Computed values

formula	space group	system	theory	remark	result
YbRu₂Ge₂ (ytterbium ruthenium germanide)	I4/mmm	(100) surface plane, 8.4 Å film	DFT (r2SCAN)	-	average nearest-neighbor distance 2.547 Å; slab thickness d between the centres of the outermost atoms 6.521 Å; shortest interatomic distance d_min 2.390 Å
SnGeSe2	-	Br substituting for Se (next to 2 Ge and 1 Sn) in a sheet, 1 in 16	DFT (LDA)	doubtful: it includes the strain energy of another functional's geometry	substitutional energy 0.22 eV
Co₃RhAs₄S₄	R3	-	DFT (r2SCAN)	-	hole effective mass mh* harmonically averaged over directions 0.505 m_e; median photon energy hν for optical transitions 3.176 eV; mixing enthalpy with respect to P213 RhAsS and P213 CoAsS 10.70 meV per atom
La₁₆Sb₄Se₁₁S	Fmm2	-	optPBE-vdW	-	electronic density of states near the Fermi level (within about 0.4 eV) 0.640 states/eV per atom